First-principles data

1. Ta2Pd3Se8 [Pbam], neutral V_Se, Se-rich limit: r2SCAN formation energy 2.1 eV
2. alpha-Zn2V2O7 [C2/c], neutral v_O, O-rich limit: r2SCANh formation energy 3.7 eV
3. Cu2CdSiSe3S [Cm], neutral V_Cu, Cu-rich limit: r2SCAN formation energy 0.3 eV
4. ThRh5As2 [Immm], neutral Th vacancy, Th-rich: r2SCAN formation energy 5.5 eV